DFT results

* KMgP (No. 129): hybrid DFT (HSE06) calculated smallest direct band-gap energy Eg,dir 2.65 eV
* BiO2 (C2/c): r2SCAN+rVV10 magnetic moment per atom 0.00 μ_B/atom
* TmSF (No. 194): hybrid DFT (HSE06) (remark: 4f levels left out) calculated band-gap energy 3.53 eV
* Zr₃BeC₃ (No. 160): DFT (PBE) V/N 12.0 Å³ per atom
* LaRu2Si2 (I4/mmm): DFT (r2SCAN) V/N 17.8 Å³ per atom
* RbB₂F₇ (No. 1): DFT (r2SCAN) V/N 14.9 Å³ per atom
* Rb₂OTe (No. 157): r2SCAN with independent particles and HSE06's gap ion-clamped dielectric constant within the independent-particle approximation (IPA) 3.81, Abbe value 9.9, spread in the absorption edge across light polarizations 0.01 eV, α(589 nm) 0.00 per μm
* ordered Sr₃Mg₀.₅Cd₀.₅ (No. 123): DFT (PBEsol) ω_log 8.8 meV, λ × mean-squared phonon energy 23 meV²